Calculated properties

## cubic titanium nitride (100) deposited on rhombohedral indium fluoride (011̄2)
r²SCAN+rVV10 results
smallest cross-interface atomic separation: 1.90 angstrom
interface dipole: -2.63 eV

## B1 magnesium oxide (100)/cubic perovskite rubidium calcium fluoride (100) heterojunction
r²SCAN+rVV10 with HSE06 band edges results
valence band offset of MgO with respect to RbCaF₃: 3.08 eV
conduction band offset of MgO with respect to RbCaF₃: 1.06 eV